Computed values

gaseous WCp(CO)2(NO)⁺, doublet, cation of: dicarbonyl(cyclopentadienyl)(nitrosyl)tungsten by ωB97X-D3(BJ) -> Hirshfeld spin population per carbonyl ligand 0.17, Hirshfeld spin population on the nitrosyl ligand -0.18
gaseous MnBr(CO)4⁻, doublet, anion of: bromotetracarbonylmanganese by ωB97X-D3(BJ) -> Hirshfeld spin population per carbonyl ligand 0.05
gaseous Co(CO)2(NO)(NH3)⁺, doublet, cation of: amminedicarbonyl(nitrosyl)cobalt by ωB97X-D3(BJ) -> Hirshfeld spin population per carbonyl ligand 0.01, Hirshfeld spin population on the nitrosyl ligand -0.82, Hirshfeld spin population on coordinated ammonia 0.04
gaseous FeF2(CO)3⁺, sextet, cation of: tricarbonyldifluoroiron by ωB97X-D3(BJ) (remark: a ground state's spin is unsure) -> Hirshfeld spin population per carbonyl ligand 0.07
gaseous FeCl(CO)4, name: tetracarbonylchloroiron by ωB97X-D3(BJ) -> Hirshfeld spin population per carbonyl ligand 0.01
gaseous MoCp(CO)2(NO)⁻, doublet, anion of: dicarbonyl(cyclopentadienyl)(nitrosyl)molybdenum by ωB97X-D3(BJ) -> Hirshfeld spin population per carbonyl ligand 0.04, Hirshfeld spin population on the nitrosyl ligand 0.93